DFT results

r2SCAN predicts that Mg4TeSe2S(114) (space group #115) has an ionization potential (IP) of 6.00 eV.

r2SCAN gives Li8PtO6(0001) (space group #148) an ionization potential (IP) of 3.30 eV.

r2SCAN predicts that NaP5(110) (space group #62) has an ionization potential (IP) of 5.06 eV.

r2SCAN+U predicts that the (11-23) surface of Mn7F16 (space group R-3) has an ionization potential (IP) of 6.63 eV.

r2SCAN gives the (001) surface of GeSi2O6 (space group C2) an ionization potential (IP) of 8.84 eV.

r2SCAN predicts that TlUO3(100) (space group #221) has an ionization potential (IP) of 3.78 eV.

r2SCAN predicts that the (10-1) surface of Ti2VO5 (space group C2/c) has an ionization potential (IP) of 4.53 eV.

r2SCAN+rVV10 gives the (100) surface of Na3AsS4 (space group I-43m) an ionization potential (IP) of 6.27 eV.

r2SCAN+rVV10 gives CdZnTe2(112) (space group #115) an ionization potential (IP) of 5.46 eV.

r2SCAN+U predicts that perovskite TbRhO3(121) (remark: 4f levels left out) has an ionization potential (IP) of 5.12 eV.

r2SCAN gives wurtzite boron monophosphide(10-10) (space group #186) an ionization potential (IP) of 5.05 eV.

r2SCAN predicts that YIn3N4(010) (space group #8) has an ionization potential (IP) of 4.62 eV.

r2SCAN+rVV10 gives CdIn4As4Se(11-20) (space group #160) an ionization potential (IP) of 5.22 eV.

r2SCAN+rVV10 predicts that the (01-1) surface of Na6Zn(SO4)4·2H2O (space group P-1) has an ionization potential (IP) of 7.28 eV.

r2SCAN gives AlTiNbO6(110) (space group #102) an ionization potential (IP) of 7.57 eV.

r2SCAN predicts that In2Ru2O7(110) (space group #227) has an ionization potential (IP) of 4.87 eV.